Calculated properties

intermetallic WAl4 in #8 by r2SCAN+rVV10 -> crystal cohesive energy 4.81 eV/atom